ωB97M-V//ωB97X-D3(BJ) predicts that the gas-phase dissociation WCp(CO)⁺ → W(CO) + Cp⁺ (remark: not checked against measurements; a ground state's spin is unsure) has a dissociation energy at 0 K of 6.55 eV.
B2GP-PLYP-D3(BJ)//ωB97X-D3(BJ) predicts that gaseous B(CH2SiMe3)Cl2 (name: dichloro(trimethylsilylmethyl)borane) (remark: not checked against measurements; the ion is at best metastable) has an adiabatic electron affinity of -0.05 eV and an anion vertical detachment energy of 1.09 eV.
r²SCAN-D4//ωB97X-D3(BJ) predicts that gaseous SiF2(OH) (name: difluoro(hydroxo)silicon) (remark: not checked against measurements) has a vertical ionization energy of 9.78 eV, an adiabatic ionization energy of 8.36 eV, a vertical electron affinity of 1.03 eV, an adiabatic electron affinity of 1.79 eV and an anion vertical detachment energy of 2.68 eV.
ωB97M-V//ωB97X-D3(BJ) predicts that gaseous SiF2Cl2 (name: dichlorodifluorosilane) has a Cl 3p share of the extra electron's orbital in the relaxed anion of 34 %, a Si 3s share of the extra electron's orbital in the relaxed anion of 32 %, a Si 3p share of the extra electron's orbital in the relaxed anion of 21 %, a F 2p share of the extra electron's orbital in the relaxed anion of 5 %, a share of the extra electron's orbital in the relaxed anion that lies outside the free atoms' occupied shells of 6 % and a root-mean-square radius of the extra electron's orbital in the relaxed anion of 2.0 Å.
rev-vdW-DF2//r²SCAN+rVV10 predicts that atomic H on the bare rutile GeO2(110) surface (surface concentration 0.93E14 cm-2) (remark: not checked against measurements; a self-trapped state could be lower; the gap nearly closes, so it's sensitive to the cell and method; depends on the slab's thickness) has an adsorption energy (negative if bound) of -2.97 eV and an adsorption energy (against half a free H2 molecule) of -0.54 eV.
r²SCAN+rVV10 predicts that a vacuum-separated Hf0.5Zr0.5O2 (001) slab containing 6 cation planes and constructed from the non-centrosymmetric orthorhombic structure (space group Pca2_1) (polar axis c, Hf and Zr in alternate planes, 1×2 cell, with 2 × (OH⁻ added on the positive face and H⁺ added on the negative face), doped with 2 La for Hf and 1 O vacancy per 53 Å² cell, dopants in the outermost cation layer at the polarization's positive face) (remark: not checked against measurements; includes a lasting rearrangement of the host) has a solution energy (taking up hexagonal La2O3 and giving off monoclinic HfO2) of -0.798 eV per La.
ωB97M-V//ωB97X-D3(BJ) predicts that gaseous AlCl(OtBu) (name: (tert-butoxo)chloroaluminium) has a change in the cation's energy on relaxing from the neutral's geometry (the cation is rearranged) of -1.36 eV and a change in the anion's energy on relaxing from the neutral's geometry of -0.53 eV.
DFT (r2SCAN) gives diffusion of interstitial gold in bixbyite In2O3 (path: the lowest for long-range travel, charge +3) (remark: not checked against measurements) a migration barrier of 1.40 eV, a migration volume (positive if pressure raises the barrier) of 0.5 Å³, a slope of the migration barrier with tensile biaxial strain in the (001) plane (minimum over orientations) of -65 meV/%, a slope of the migration barrier with tensile biaxial strain in the (001) plane (maximum over orientations) of 54 meV/%, a slope of the migration barrier with tensile strain under uniaxial stress along [110] (minimum over orientations) of -44 meV/% and a slope of the migration barrier with tensile strain under uniaxial stress along [110] (maximum over orientations) of 81 meV/%.
DFT (r2SCAN) gives Mg on Zr's site next to a vacancy of O in monoclinic ZrO2 (P21/c) (charge 0, on the O site with 3 Zr at 2.05 to 2.16 Å, atom: O with 3 Zr at 2.10 to 2.23 Å and 1 Mg at 2.23 Å, 2.2 Å from the defect) a Bader charge of O (ground state) of -1.38 e and a change in the Bader charge of O (from the perfect crystal) of -0.02 e.
harmonic transition-state theory on optB88-vdW//rev-vdW-DF2 predicts that the dissociation of adsorbed CpH into adsorbed Cp and H on Al/Ni-terminated NiAl(110) (remark: the same calculation in rev-vdW-DF2 missed its lab check on barriers) has a log10 of the forward rate constant in s⁻¹ (200 °C) of 10.4, a log10 of the forward rate constant in s⁻¹ (300 °C) of 11.1, a log10 of the forward rate constant in s⁻¹ (400 °C) of 11.7, a log10 of the backward rate constant in s⁻¹ (300 °C, per site at unit coverages) of 7.7 and a log10 of the reaction probability per collision from the gas (300 °C) of -2.4.
r²SCAN ΔSCF on r²SCAN+rVV10 geometries gives a B atom (in BCl2; bonded to 2 Cl, and to 2 Rh of the surface) of reacted BCl3 (split into BCl2 (on Rh) and Cl (on Rh)) on clean Rh(111) (areal coverage of 1.01 per square nanometer) (remark: not checked against measurements; other products may be lower) a core-level B 1s binding-energy shift (relative to B bonded to 3 Cl in gaseous BCl3, after adding the adsorbate-free surface's work function) of -4.97 eV, an initial-state part of the B 1s shift (relative to B bonded to 3 Cl in gaseous BCl3, after adding the adsorbate-free surface's work function) of -1.38 eV and a final-state (screening) part of the B 1s shift (relative to B bonded to 3 Cl in gaseous BCl3, after adding the adsorbate-free surface's work function) of -3.59 eV.
hybrid DFT (HSE06) predicts that a-In-Nb-O with an In:Nb atomic ratio of 5:1 (remark: a learned potential made the glass; not checked against measurements) has a share of the highest filled state on In of 5 %, a share of the highest filled state on Nb of 1 % and a share of the highest filled state on O of 94 %.
transition-state theory on HSE06-D3(BJ)//r²SCAN+rVV10 predicts that the reaction O-[C3H9Si]* + Ru(acac)3 → O-Ru(acac)2* + [C3H9Si]acac (Ru(acac)3 = tris(acetylacetonato)ruthenium) at a full inhibitor layer of (dimethylamino)trimethylsilane (bound by SiMe3(NMe2) + H* → SiC3H9* + C2H7N; 2.8 per nm²), less one molecule per cell, on amorphous SiO2 surface bearing 4.1 OH groups per nm² (A = 1.45 nm², P = 10 Pa) (remark: not checked against measurements; a higher saddle may lie on the way; crowded by its periodic images; one patch of a glass that a learned potential made; the slab has a lower form; with estimated vibrations) has a log10 of the net rate per site in s⁻¹, ignoring competing reactions (150 °C) of -39.5, a log10 of the net rate per site in s⁻¹, ignoring competing reactions (250 °C) of -32.9 and a log10 of the net rate per site in s⁻¹, ignoring competing reactions (350 °C) of -28.4.
HISS predicts that near-interfacial V_O in an amorphous HfO2/InGaZnO4 bilayer, both layers amorphous (2.0 Å into the amorphous InGaZnO4 from interface 2, total charge +1, reaction: H in the O vacancy → the vacancy + H on a nearby anion) (remark: one path at one site in one model; the reactants have a lower arrangement; not checked against measurements) has a forward barrier of 1.34 eV and a reaction energy (final less initial state) of -0.29 eV.
r²SCAN+rVV10 predicts that Cl-covered cubic TaN(100) at a coverage of 10.4 Cl atoms/nm², starting from the clean surface (surface area of 0.77 nm² per cell) (remark: a rebuilt layer, which a real surface needn't reach; from a provisional projection; r2SCAN+rVV10's magnetism here may be an artefact; the slab may be too thin; the starting surface has a lower form) has a mean ICOHP of the intact back bonds to N before the modification (lifted surface Ta bonded to 4 Cl of the added atoms) of -3.85 eV and a mean ICOHP of the intact back bonds to N after the modification (lifted surface Ta bonded to 4 Cl of the added atoms) of -6.61 eV.
transition-state theory on PBEsol predicts that a single Cu adatom at a close-packed step on Cu(100) with Co in every other edge site (remark: the same calculation in r2SCAN+rVV10 missed its lab check on barriers; the added element's arrangement is assumed) has a rate per path of descending the step by a hop (25 °C) of 0.040 s⁻¹, a rate per path of descending the step by a hop (100 °C) of 26 s⁻¹, a rate per path of descending the step by a hop (250 °C) of 42000 s⁻¹ and a rate per path of descending the step by a hop (400 °C) of 2.5e+06 s⁻¹.
r²SCAN+rVV10 predicts that wurtzite AlN with O on 6.25% of the anion sites and compensating vacancies on 2.08% of the cation sites ((0001) film at 0% biaxial strain, Al47N45O3 cell, single domain) (remark: not checked against measurements) has an elastic constant C11 of 391 GPa, an elastic constant C12 of 135 GPa, an elastic constant C13 of 105 GPa, an elastic constant C33 of 365 GPa and an elastic constant C44 of 117 GPa.
r²SCAN+rVV10 predicts that the band of the twist of SiH2 bonded to two Si (mixed with the motion of the slab's own bonds; one mode per cell) at the reacting site before the step SiH2* → Si* + H2(g) (bridging the two atoms of one dimer (Si and Si)) on otherwise clean Si(001)-2×1 (2.4 nm² cell) has a share of the named motion in the band of 80 %.
CCSD(T)//ωB97X-D3(BJ) gives the gas-phase dissociative ionization e⁻ + Ga(OAc) → Ga⁺ + OAc + 2 e⁻ (remark: not checked against measurements) a thermochemical threshold energy at 0 K of 10.74 eV.
LDA + Landauer transport gives the (30-32) twin boundary in WC-type MoP (remark: the same calculation in r2SCAN missed its lab check on pure metals' clean boundaries; its magnetic state is unsure) a specific resistance of one spin channel alone (spin up) of 4.92 fΩ m² and a specific resistance of one spin channel alone (spin down) of 4.92 fΩ m².
DFT (r2SCAN) gives diffusion of interstitial calcium in monoclinic HfO2 (path: the lowest for long-range travel within one plane, charge +2) (remark: a rival form or path lies close; it may have changed its form; not checked against measurements) a migration barrier at -2% biaxial strain in the (001) plane of 2.391 eV.
r²SCAN+rVV10 gives the reaction [C2H5O]* + HfCl4 → Cl* + [C2H5O]HfCl3 at a full inhibitor layer of ethanol (bound by EtOH + OH* → C2H5O* + H2O; 5.4 per nm²), less one molecule per cell, on amorphous Al2O3 surface bearing 7.2 OH groups per nm² (A = 1.11 nm² per cell) (remark: not checked against measurements; from a constrained structure, not a true saddle; one patch of a glass that a learned potential made; the products lie above the transition state; the slab has a lower form) a transition-state energy (relative to the separated reactants) of -0.44 eV.
HSE06 on r²SCAN geometries gives an O atom (bonded to 3 In; 3.86 Å from the defect) at an O vacancy (charge +2; the missing O was bonded to 3 In; nearest metals In at 2.3 Å, In at 2.4 Å, In at 3.0 Å, Ga at 3.5 Å and In at 3.6 Å) in amorphous InGaZnO4 of low density (5.53 g/cm³) (remark: such values missed their lab check; a learned potential made the glass; includes a lasting rearrangement of the glass) a quadrupole coupling C_Q of ¹⁷O of 4.90 MHz.
RPBE//r²SCAN+rVV10 gives the reaction BH3(g) → BH2* + H* (dissociative adsorption) at the two atoms of one dimer (bare Si and bare Si) on clean Si(001)-2×1 having a lone antimony atom in the subsurface position just under the site (A = 2.36 nm² per surface cell) (remark: not checked against measurements) an adsorption energy before reaction (negative if bound) of -1.46 eV and a reaction energy (from the separated reactants to the product) of -1.40 eV.